Computed values

[PBEsol] CaZrBi2 (space group C2/m): V/N = 29 Å³/atom
[rSCAN] tetragonal HfW (space group P4/nmm, no. 129): V/N = 19 Å³/atom